Relaxed structures from a DFT study of these cases:
- atomic B on the Si-terminated ZrSi2(021) surface; axes c < a < b, 1.6 B atoms/nm²
- subsurface interstitial B under the Si-terminated ZrSi2(021) surface; axes c < a < b, 1.6 B atoms/nm²
- inward diffusion of B at the Si-terminated ZrSi2(021) surface; axes c < a < b, 1.6 B atoms/nm²
- outward diffusion of B at the Si-terminated ZrSi2(021) surface; axes c < a < b, 1.6 B atoms/nm²
- the transition state for diffusion of B into the Si-terminated ZrSi2(021) surface; axes c < a < b, 1.6 B atoms/nm²

They can include metastable forms, forms that only their symmetry keeps from distorting, and reference structures, such as a clean host or a free molecule. Many lattices were held, and may come from another functional. Learned potentials proposed many of the starting structures, and made any amorphous part.

A slab (1 B, 32 Si and 16 Zr atoms), relaxed in rev-vdW-DF2 with the first 16 atoms held:
49
Lattice="8.4584 0 0 -1.6152 7.2137 0 0 0 25.7" pbc="T T F"
Si 7.926 1.775 5.5
Si 7.119 5.381 5.5
Si 4.59 1.028 5.852
Si 3.782 4.634 5.852
Zr 1.922 0.43 6.544
Zr 1.115 4.037 6.544
Zr 6.049 3.248 6.8
Zr 5.241 6.855 6.8
Si 3.381 2.651 7.493
Si 2.574 6.258 7.493
Si 0.045 1.904 7.844
Si -0.763 5.511 7.844
Si 6.331 1.417 8.789
Si 5.524 5.024 8.789
Si 2.995 0.67 9.141
Si 2.187 4.277 9.141
Zr 0.326 0.074 9.844
Zr -0.481 3.681 9.843
Zr 4.463 2.894 10.137
Zr 3.653 6.5 10.139
Si 1.797 2.296 10.795
Si 0.987 5.908 10.801
Si 6.896 1.546 11.135
Si 6.086 5.152 11.131
Si 4.744 1.065 12.115
Si 3.941 4.671 12.121
Si 1.399 0.315 12.453
Si 0.588 3.923 12.456
Zr 6.387 3.328 13.115
Zr 5.579 6.931 13.117
Zr 2.864 2.542 13.41
Zr 2.063 6.142 13.417
Si 0.199 1.94 14.093
Si -0.612 5.546 14.116
Si 5.371 1.203 14.452
Si 4.542 4.809 14.468
Si 3.199 0.716 15.392
Si 2.398 4.331 15.446
Si 7.444 3.555 15.79
Si 6.623 7.177 15.814
Zr 4.757 2.922 16.439
Zr 3.94 6.612 16.449
Zr 1.301 2.176 16.663
Zr 0.485 5.802 16.663
Si 7.162 1.612 17.313
Si 6.383 5.213 17.477
Si 3.442 0.765 17.733
Si 2.7 4.397 17.872
B 4.592 4.812 17.958

A slab (1 B, 32 Si and 16 Zr atoms), relaxed in rev-vdW-DF2 with the first 16 atoms held:
49
Lattice="8.4584 0 0 -1.6152 7.2137 0 0 0 25.7" pbc="T T F"
Si 7.926 1.775 5.5
Si 7.119 5.381 5.5
Si 4.59 1.028 5.852
Si 3.782 4.634 5.852
Zr 1.922 0.43 6.544
Zr 1.115 4.037 6.544
Zr 6.049 3.248 6.8
Zr 5.241 6.855 6.8
Si 3.381 2.651 7.493
Si 2.574 6.258 7.493
Si 0.045 1.904 7.844
Si -0.763 5.511 7.844
Si 6.331 1.417 8.789
Si 5.524 5.024 8.789
Si 2.995 0.67 9.141
Si 2.187 4.277 9.141
Zr -0.48 3.68 9.846
Zr 0.324 0.073 9.853
Zr 4.46 2.893 10.145
Zr 3.654 6.502 10.149
Si 1.799 2.297 10.8
Si 0.99 5.91 10.797
Si 6.885 1.556 11.131
Si 6.081 5.138 11.13
Si 4.747 1.071 12.14
Si 3.936 4.664 12.134
Si 1.396 0.315 12.447
Si 0.607 3.925 12.416
Zr 6.385 3.328 13.137
Zr 5.545 6.922 13.082
Zr 2.873 2.542 13.438
Zr 2.063 6.142 13.422
Si 0.195 1.985 14.086
Si -0.594 5.511 14.082
Si 5.362 1.21 14.515
Si 4.526 4.802 14.509
Si 3.194 0.706 15.44
Si 2.334 4.325 15.444
Si 6.705 7.186 15.458
Si 7.442 3.563 15.828
Zr 4.69 2.96 16.529
Zr 3.932 6.56 16.471
Zr 1.255 2.111 16.675
Zr 0.411 5.839 16.684
B 6.34 7.114 17.398
Si 6.987 1.665 17.485
Si 6.223 5.102 17.487
Si 3.472 0.761 17.783
Si 2.572 4.389 17.774

A slab (1 B, 32 Si and 16 Zr atoms), relaxed in rev-vdW-DF2 with the first 16 atoms held:
49
Lattice="8.4584 0 0 -1.6152 7.2137 0 0 0 25.7" pbc="T T F"
Si 7.926 1.775 5.5
Si 7.119 5.381 5.5
Si 4.59 1.028 5.852
Si 3.782 4.634 5.852
Zr 1.922 0.43 6.544
Zr 1.115 4.037 6.544
Zr 6.049 3.248 6.8
Zr 5.241 6.855 6.8
Si 3.381 2.651 7.493
Si 2.574 6.258 7.493
Si 0.045 1.904 7.844
Si -0.763 5.511 7.844
Si 6.331 1.417 8.789
Si 5.524 5.024 8.789
Si 2.995 0.67 9.141
Si 2.187 4.277 9.141
Zr -0.486 3.679 9.841
Zr 0.334 0.076 9.86
Zr 4.459 2.895 10.153
Zr 3.655 6.498 10.154
Si 1.812 2.298 10.789
Si 1.004 5.913 10.789
Si 6.875 1.54 11.121
Si 6.079 5.149 11.124
Si 4.742 1.063 12.145
Si 3.964 4.674 12.156
Si 1.425 0.321 12.429
Si 0.564 3.914 12.413
Zr 6.372 3.312 13.102
Zr 5.556 6.933 13.098
Zr 2.84 2.57 13.44
Zr 2.056 6.102 13.44
Si 0.173 1.872 14.067
Si -0.657 5.599 14.059
Si 5.375 1.205 14.496
Si 4.675 4.833 14.533
B 0.797 3.959 14.633
Si 3.202 0.713 15.403
Si 2.599 4.371 15.543
Si 7.361 3.539 15.872
Si 6.614 7.169 15.888
Zr 4.732 2.925 16.495
Zr 3.942 6.589 16.476
Zr 1.294 2.229 16.561
Zr 0.498 5.74 16.551
Si 7.172 1.617 17.378
Si 6.36 5.2 17.366
Si 3.418 0.757 17.74
Si 2.631 4.382 17.854

A slab (1 B, 32 Si and 16 Zr atoms), relaxed in rev-vdW-DF2 with the first 16 atoms held:
49
Lattice="8.4584 0 0 -1.6152 7.2137 0 0 0 25.7" pbc="T T F"
Si 7.926 1.775 5.5
Si 7.119 5.381 5.5
Si 4.59 1.028 5.852
Si 3.782 4.634 5.852
Zr 1.922 0.43 6.544
Zr 1.115 4.037 6.544
Zr 6.049 3.248 6.8
Zr 5.241 6.855 6.8
Si 3.381 2.651 7.493
Si 2.574 6.258 7.493
Si 0.045 1.904 7.844
Si -0.763 5.511 7.844
Si 6.331 1.417 8.789
Si 5.524 5.024 8.789
Si 2.995 0.67 9.141
Si 2.187 4.277 9.141
Zr 0.321 0.073 9.845
Zr -0.482 3.681 9.841
Zr 4.461 2.896 10.146
Zr 3.654 6.5 10.142
Si 1.795 2.293 10.805
Si 0.984 5.914 10.807
Si 6.893 1.549 11.132
Si 6.089 5.152 11.133
Si 4.749 1.061 12.127
Si 3.954 4.679 12.143
Si 1.404 0.315 12.439
Si 0.606 3.925 12.415
Zr 6.382 3.325 13.129
Zr 5.587 6.939 13.111
Zr 2.87 2.538 13.408
Zr 2.067 6.146 13.417
Si 0.143 2.033 14.143
Si -0.618 5.445 14.144
Si 5.34 1.199 14.487
Si 4.588 4.825 14.509
B 7.63 3.605 15.342
Si 3.137 0.72 15.423
Si 2.411 4.31 15.424
Si 6.678 7.178 15.676
Zr 4.76 2.951 16.456
Zr 3.843 6.565 16.465
Zr 0.447 5.714 16.644
Zr 1.215 2.231 16.652
Si 7.329 3.553 17.365
Si 7.11 1.216 17.465
Si 6.143 5.583 17.495
Si 3.381 0.79 17.754
Si 2.699 4.361 17.769

A slab (1 B, 32 Si and 16 Zr atoms), relaxed in rev-vdW-DF2 with the first 16 atoms held:
49
Lattice="8.4584 0 0 -1.6152 7.2137 0 0 0 25.7" pbc="T T F"
Si 7.926 1.775 5.5
Si 7.119 5.381 5.5
Si 4.59 1.028 5.852
Si 3.782 4.634 5.852
Zr 1.922 0.43 6.544
Zr 1.115 4.037 6.544
Zr 6.049 3.248 6.8
Zr 5.241 6.855 6.8
Si 3.381 2.651 7.493
Si 2.574 6.258 7.493
Si 0.045 1.904 7.844
Si -0.763 5.511 7.844
Si 6.331 1.417 8.789
Si 5.524 5.024 8.789
Si 2.995 0.67 9.141
Si 2.187 4.277 9.141
Zr 0.315 0.07 9.832
Zr -0.486 3.679 9.862
Zr 4.46 2.897 10.157
Zr 3.653 6.497 10.154
Si 1.811 2.315 10.78
Si 1.007 5.894 10.779
Si 6.883 1.532 11.141
Si 6.064 5.157 11.145
Si 4.748 1.051 12.135
Si 3.93 4.68 12.169
Si 1.409 0.314 12.279
Si 0.612 3.923 12.417
Zr 6.306 3.299 13.112
Zr 5.594 6.942 13.166
Zr 2.863 2.502 13.453
Zr 2.036 6.169 13.454
Si 0.07 2.134 14.091
Si -0.64 5.316 14.086
Si 5.233 1.164 14.515
Si 4.567 4.826 14.531
Si 1.52 0.343 14.654
Si 2.376 4.315 15.411
B 3.396 0.764 15.515
Si 7.376 3.548 15.905
Si 6.433 7.123 16.188
Zr 4.672 2.937 16.466
Zr 3.813 6.548 16.477
Zr 1.306 2.16 16.614
Zr 0.489 5.817 16.606
Si 7.082 1.684 17.467
Si 6.334 5.109 17.477
Si 3.413 0.772 17.612
Si 2.598 4.369 17.748

A slab (1 B, 32 Si and 16 Zr atoms), relaxed in rev-vdW-DF2 with the first 16 atoms held:
49
Lattice="8.4584 0 0 -1.6152 7.2137 0 0 0 25.7" pbc="T T F"
Si 7.926 1.775 5.5
Si 7.119 5.381 5.5
Si 4.59 1.028 5.852
Si 3.782 4.634 5.852
Zr 1.922 0.43 6.544
Zr 1.115 4.037 6.544
Zr 6.049 3.248 6.8
Zr 5.241 6.855 6.8
Si 3.381 2.651 7.493
Si 2.574 6.258 7.493
Si 0.045 1.904 7.844
Si -0.763 5.511 7.844
Si 6.331 1.417 8.789
Si 5.524 5.024 8.789
Si 2.995 0.67 9.141
Si 2.187 4.277 9.141
Zr 0.307 0.073 9.9
Zr -0.486 3.674 9.898
Zr 4.538 2.907 9.965
Zr 3.618 6.494 10.168
Si 1.77 2.293 10.894
Si 0.945 5.895 10.862
Si 6.825 1.527 11.179
Si 6.017 5.141 11.173
B 3.532 2.688 11.876
Si 4.59 1.033 12.204
Si 3.781 4.636 12.205
Si 1.22 0.253 12.581
Si 0.4 3.903 12.582
Zr 6.187 3.29 13.187
Zr 5.389 6.884 13.19
Zr 1.891 6.109 13.546
Zr 2.549 2.473 13.803
Si -0.072 1.882 14.206
Si -0.798 5.507 14.194
Si 5.219 1.168 14.646
Si 4.418 4.789 14.651
Si 3.078 0.628 15.624
Si 2.246 4.362 15.625
Si 7.216 3.523 15.935
Si 6.416 7.117 15.949
Zr 4.525 2.914 16.618
Zr 3.731 6.525 16.623
Zr 1.09 2.141 16.764
Zr 0.255 5.741 16.805
Si 6.949 1.563 17.45
Si 6.125 5.148 17.46
Si 3.244 0.723 17.946
Si 2.429 4.347 17.946

A slab (1 B, 32 Si and 16 Zr atoms), relaxed in rev-vdW-DF2 with the first 16 atoms held:
49
Lattice="8.4584 0 0 -1.6152 7.2137 0 0 0 25.7" pbc="T T F"
Si 7.926 1.775 5.5
Si 7.119 5.381 5.5
Si 4.59 1.028 5.852
Si 3.782 4.634 5.852
Zr 1.922 0.43 6.544
Zr 1.115 4.037 6.544
Zr 6.049 3.248 6.8
Zr 5.241 6.855 6.8
Si 3.381 2.651 7.493
Si 2.574 6.258 7.493
Si 0.045 1.904 7.844
Si -0.763 5.511 7.844
Si 6.331 1.417 8.789
Si 5.524 5.024 8.789
Si 2.995 0.67 9.141
Si 2.187 4.277 9.141
Zr 0.326 0.071 9.849
Zr -0.483 3.681 9.847
Zr 3.656 6.507 10.148
Zr 4.464 2.888 10.153
Si 1.8 2.3 10.777
Si 0.996 5.906 10.762
Si 6.905 1.547 11.135
Si 6.095 5.154 11.145
Si 3.95 4.68 12.103
Si 4.794 1.066 12.172
Si 1.398 0.292 12.438
Si 0.57 3.942 12.434
Zr 6.365 3.294 13.141
Zr 5.55 6.948 13.138
Zr 2.905 2.545 13.383
Zr 2.063 6.144 13.39
Si 0.333 1.97 13.969
Si -0.602 5.548 14.083
B 5.008 1.125 14.265
Si 4.54 4.81 14.45
Si 6.785 1.518 15.191
Si 3.261 0.733 15.353
Si 2.39 4.322 15.369
Si 7.434 3.719 15.966
Si 6.692 7.023 15.976
Zr 4.737 2.925 16.351
Zr 3.914 6.597 16.357
Zr 1.31 2.18 16.572
Zr 0.555 5.809 16.64
Si 6.255 5.185 17.499
Si 7.141 1.605 17.554
Si 3.494 0.809 17.694
Si 2.709 4.374 17.699

A slab (1 B, 32 Si and 16 Zr atoms), relaxed in rev-vdW-DF2 with the first 16 atoms held:
49
Lattice="8.4584 0 0 -1.6152 7.2137 0 0 0 25.7" pbc="T T F"
Si 7.926 1.775 5.5
Si 7.119 5.381 5.5
Si 4.59 1.028 5.852
Si 3.782 4.634 5.852
Zr 1.922 0.43 6.544
Zr 1.115 4.037 6.544
Zr 6.049 3.248 6.8
Zr 5.241 6.855 6.8
Si 3.381 2.651 7.493
Si 2.574 6.258 7.493
Si 0.045 1.904 7.844
Si -0.763 5.511 7.844
Si 6.331 1.417 8.789
Si 5.524 5.024 8.789
Si 2.995 0.67 9.141
Si 2.187 4.277 9.141
Zr 0.324 0.073 9.854
Zr -0.487 3.678 9.852
Zr 4.461 2.905 10.146
Zr 3.661 6.489 10.141
Si 1.793 2.3 10.788
Si 0.992 5.902 10.765
Si 6.887 1.541 11.139
Si 6.101 5.154 11.148
Si 4.703 1.048 12.054
Si 3.98 4.682 12.144
Si 1.386 0.295 12.45
Si 0.57 3.931 12.446
Zr 6.386 3.284 13.156
Zr 5.567 6.962 13.16
Zr 2.874 2.542 13.408
Zr 2.042 6.131 13.4
Si 0.278 1.961 14.022
Si -0.614 5.539 14.097
Si 5.142 1.144 14.361
Si 4.59 4.816 14.51
B 6.99 1.561 15.223
Si 3.104 0.684 15.408
Si 2.42 4.332 15.408
Si 7.411 3.629 15.92
Si 6.646 7.092 15.933
Zr 4.737 2.902 16.412
Zr 3.915 6.603 16.423
Zr 1.293 2.201 16.627
Zr 0.499 5.763 16.663
Si 7.132 1.595 17.416
Si 6.263 5.186 17.448
Si 3.452 0.78 17.737
Si 2.686 4.378 17.738

A slab (1 B, 32 Si and 16 Zr atoms), relaxed in rev-vdW-DF2 with the first 16 atoms held:
49
Lattice="8.4584 0 0 -1.6152 7.2137 0 0 0 25.7" pbc="T T F"
Si 7.926 1.775 5.5
Si 7.119 5.381 5.5
Si 4.59 1.028 5.852
Si 3.782 4.634 5.852
Zr 1.922 0.43 6.544
Zr 1.115 4.037 6.544
Zr 6.049 3.248 6.8
Zr 5.241 6.855 6.8
Si 3.381 2.651 7.493
Si 2.574 6.258 7.493
Si 0.045 1.904 7.844
Si -0.763 5.511 7.844
Si 6.331 1.417 8.789
Si 5.524 5.024 8.789
Si 2.995 0.67 9.141
Si 2.187 4.277 9.141
Zr -0.48 3.681 9.846
Zr 0.325 0.073 9.852
Zr 4.459 2.895 10.142
Zr 3.653 6.5 10.145
Si 1.801 2.297 10.789
Si 0.993 5.909 10.793
Si 6.888 1.554 11.134
Si 6.087 5.148 11.136
Si 4.739 1.069 12.12
Si 3.946 4.669 12.137
Si 0.603 3.926 12.433
Si 1.398 0.306 12.455
Zr 6.382 3.332 13.136
Zr 5.559 6.926 13.1
Zr 2.868 2.544 13.426
Zr 2.067 6.146 13.428
Si 0.201 1.97 14.067
Si -0.583 5.525 14.06
Si 5.351 1.217 14.471
Si 4.546 4.818 14.51
Si 3.197 0.715 15.437
Si 2.393 4.33 15.441
Si 6.652 7.159 15.581
Si 7.434 3.46 15.874
Zr 4.736 2.934 16.478
Zr 3.961 6.648 16.483
Zr 1.238 2.137 16.651
Zr 0.425 5.813 16.667
B 7.03 1.583 16.806
Si 6.238 5.127 17.382
Si 3.485 0.79 17.776
Si 2.609 4.386 17.768
Si 8.033 0.254 17.98

A slab (1 B, 32 Si and 16 Zr atoms), relaxed in rev-vdW-DF2 with the first 16 atoms held:
49
Lattice="8.4584 0 0 -1.6152 7.2137 0 0 0 25.7" pbc="T T F"
Si 7.926 1.775 5.5
Si 7.119 5.381 5.5
Si 4.59 1.028 5.852
Si 3.782 4.634 5.852
Zr 1.922 0.43 6.544
Zr 1.115 4.037 6.544
Zr 6.049 3.248 6.8
Zr 5.241 6.855 6.8
Si 3.381 2.651 7.493
Si 2.574 6.258 7.493
Si 0.045 1.904 7.844
Si -0.763 5.511 7.844
Si 6.331 1.417 8.789
Si 5.524 5.024 8.789
Si 2.995 0.67 9.141
Si 2.187 4.277 9.141
Zr 0.34 0.039 9.892
Zr -0.48 3.714 9.894
Zr 4.445 2.883 10.167
Zr 3.663 6.511 10.168
Si 1.806 2.299 10.791
Si 1.06 5.923 10.782
Si 6.916 1.55 11.137
Si 5.913 5.108 11.067
B -0.743 5.501 11.973
Si 4.82 1.078 12.19
Si 3.919 4.666 12.187
Si 1.44 0.388 12.501
Si 0.664 3.863 12.508
Zr 6.43 3.367 13.109
Zr 5.639 6.907 13.106
Zr 2.09 6.164 13.446
Zr 2.918 2.533 13.453
Si 0.197 1.935 14.138
Si -0.594 5.554 14.179
Si 4.636 4.829 14.55
Si 5.458 1.221 14.55
Si 3.266 0.73 15.446
Si 2.452 4.335 15.44
Si 7.428 3.548 15.881
Si 6.613 7.176 15.884
Zr 4.736 2.958 16.503
Zr 3.927 6.565 16.502
Zr 1.299 2.182 16.647
Zr 0.514 5.793 16.663
Si 7.15 1.597 17.396
Si 6.36 5.207 17.37
Si 3.453 0.777 17.781
Si 2.65 4.379 17.778

A slab (1 B, 32 Si and 16 Zr atoms), relaxed in rev-vdW-DF2 with the first 16 atoms held:
49
Lattice="8.4584 0 0 -1.6152 7.2137 0 0 0 25.7" pbc="T T F"
Si 7.926 1.775 5.5
Si 7.119 5.381 5.5
Si 4.59 1.028 5.852
Si 3.782 4.634 5.852
Zr 1.922 0.43 6.544
Zr 1.115 4.037 6.544
Zr 6.049 3.248 6.8
Zr 5.241 6.855 6.8
Si 3.381 2.651 7.493
Si 2.574 6.258 7.493
Si 0.045 1.904 7.844
Si -0.763 5.511 7.844
Si 6.331 1.417 8.789
Si 5.524 5.024 8.789
Si 2.995 0.67 9.141
Si 2.187 4.277 9.141
Zr 0.326 0.07 9.852
Zr -0.479 3.682 9.855
Zr 4.465 2.881 10.138
Zr 3.656 6.513 10.137
Si 1.792 2.295 10.777
Si 0.996 5.909 10.764
Si 6.909 1.547 11.142
Si 6.074 5.147 11.129
Si 3.885 4.658 12.046
Si 4.77 1.067 12.131
Si 1.367 0.219 12.528
Si 0.525 3.988 12.529
Zr 6.39 3.338 13.132
Zr 5.584 6.914 13.126
Zr 2.85 2.526 13.394
Zr 2.032 6.138 13.408
B -0.39 5.597 13.762
Si 0.216 1.934 14.109
Si 4.339 4.751 14.358
Si 5.371 1.207 14.487
Si 6.59 5.26 15.084
Si 3.209 0.724 15.386
Si 2.288 4.285 15.395
Si 7.471 3.284 16.04
Si 8.15 0.201 16.055
Zr 4.702 2.979 16.434
Zr 3.906 6.518 16.406
Zr 0.434 5.797 16.524
Zr 1.357 2.168 16.725
Si 6.322 5.183 17.504
Si 3.498 0.72 17.714
Si 7.008 1.574 17.651
Si 2.629 4.432 17.721

A slab (1 B, 32 Si and 16 Zr atoms), relaxed in rev-vdW-DF2 with the first 16 atoms held:
49
Lattice="8.4584 0 0 -1.6152 7.2137 0 0 0 25.7" pbc="T T F"
Si 7.926 1.775 5.5
Si 7.119 5.381 5.5
Si 4.59 1.028 5.852
Si 3.782 4.634 5.852
Zr 1.922 0.43 6.544
Zr 1.115 4.037 6.544
Zr 6.049 3.248 6.8
Zr 5.241 6.855 6.8
Si 3.381 2.651 7.493
Si 2.574 6.258 7.493
Si 0.045 1.904 7.844
Si -0.763 5.511 7.844
Si 6.331 1.417 8.789
Si 5.524 5.024 8.789
Si 2.995 0.67 9.141
Si 2.187 4.277 9.141
Zr -0.495 3.679 9.826
Zr 0.322 0.075 9.86
Zr 4.464 2.902 10.155
Zr 3.651 6.503 10.154
Si 1.819 2.276 10.777
Si 0.987 5.924 10.798
Si 6.875 1.549 11.133
Si 6.077 5.161 11.133
Si 4.745 1.074 12.165
Si 3.949 4.687 12.167
Si 0.65 3.884 12.269
Si 1.378 0.2 12.508
Zr 6.389 3.351 13.091
Zr 5.554 6.934 13.119
Zr 2.856 2.555 13.408
Zr 2.019 6.147 13.438
Si 0.191 1.843 14.033
B -0.731 6.033 14.172
Si 5.376 1.273 14.525
Si 0.041 4.187 14.627
Si 4.643 4.828 14.557
Si 3.156 0.77 15.409
Si 2.449 4.39 15.475
Si 6.613 7.155 15.719
Zr 4.622 2.958 16.519
Zr 3.835 6.606 16.483
Zr 1.192 2.261 16.59
Zr 0.409 5.862 16.63
Si 7.223 3.628 16.774
Si 7.1 1.397 17.439
Si 6.177 5.573 17.56
Si 3.328 0.83 17.755
Si 2.567 4.433 17.808
